At the r2SCAN level, Os3Al2Ge3 (P-4n2) shows a magnetic moment of 0.00 μB per atom.

At the PBE level, TiPdIn (P63/mmc) shows a magnetic moment of 0.00 μB per atom.

At the r²SCAN+D4 level, YSBr (Pmmn) shows a magnetic moment of 0.00 μB per atom.

According to r2SCAN, OsHg (P4/mmm) has a magnetic moment of 0.86 μB per atom.

At the r2SCAN level, La2NiAs2 (P63/mmc) shows a magnetic moment of 0.00 μB per atom.

At the r²SCAN+rVV10 level, KAs2Te (P21/m) shows a magnetic moment of 0.00 μB per atom.

According to r²SCAN+rVV10, NaSnTeI (P4/nmm) has a magnetic moment of 0.00 μB per atom.

According to PBE+D3, Si5N2Te2Cl10 (P1) has a magnetic moment of 0.00 μB per atom.

According to r²SCAN+rVV10, NaC9 (Cmmm) has a magnetic moment of 0.00 μB per atom.

According to r²SCANh, Ba2Hf3O8 (P-4m2) has a magnetic moment of 0.00 μB per atom.

According to r²SCAN+U, MnW2O4 (I41/amd) has a magnetic moment of 0.00 μB per atom.

At the r²SCAN+rVV10 level, CdMn4Se5 (I-4) shows a magnetic moment of 0.00 μB per atom.